DFT results

According to HSE06 on r2SCAN geometries, an H atom (of a hydroxyl; nearest O at 0.977 and 2.22 Å; its O has In at 2.23 Å (which has 5 O), In at 2.31 Å (6 O), In at 2.34 Å (3 O)) at interstitial H (charge -1; as a hydroxyl; nearest metals In at 2.5 Å, In at 2.5 Å, In at 2.6 Å, Zn at 2.9 Å and Ga at 3.1 Å) in glassy InGaZnO4 (remark: such values missed their lab check, which had only other elements; a learned potential made the glass; metals trap two of the electrons, and in HSE06 such forms are almost never as stable as charge +1; includes a lasting rearrangement of the glass) has a quadrupole coupling C_Q of ²H of 0.268 MHz and a field-gradient asymmetry η of 0.00.